First-principles data

At the hybrid DFT (HSE06) level, CaLaYAg (P4mm, tetragonal) (remark: doubtful) shows a Fermi velocity averaged over the Fermi surface of 2.497 10⁵ m/s.